Simulation summary

With DFT-r2SCAN, we obtain for GaZnAgCu (space group F-43m, #216) an imaginary part of the dielectric constant due to interband transitions at 3 eV of 13 and an imaginary part of the dielectric constant due to interband transitions at 5 eV of 4.8. With DFT-r2SCAN, we obtain for In₆Mg₅Sr (space group Cmmm, #65) an imaginary part of the dielectric constant due to interband transitions at 0.5 eV of 149, an imaginary part of the dielectric constant due to interband transitions at 0.75 eV of 70, an imaginary part of the dielectric constant due to interband transitions at 1 eV of 49, an imaginary part of the dielectric constant due to interband transitions at 1.25 eV of 37, an imaginary part of the dielectric constant due to interband transitions at 1.5 eV of 24 and an imaginary part of the dielectric constant due to interband transitions at 2 eV of 15. Calculations on GaCu₂Y (space group P6₃/mmc, #194) with DFT-r2SCAN yield an imaginary part of the dielectric constant due to interband transitions at 0.5 eV of 58, an imaginary part of the dielectric constant due to interband transitions at 0.75 eV of 32, an imaginary part of the dielectric constant due to interband transitions at 1 eV of 25, an imaginary part of the dielectric constant due to interband transitions at 1.25 eV of 15, an imaginary part of the dielectric constant due to interband transitions at 1.5 eV of 8.0 and an imaginary part of the dielectric constant due to interband transitions at 2 eV of 13. With DFT-r2SCAN, we obtain for YPt6Ga4 (space group P-6m2) an imaginary part of the dielectric constant due to interband transitions at 3 eV of 15 and an imaginary part of the dielectric constant due to interband transitions at 5 eV of 7.6.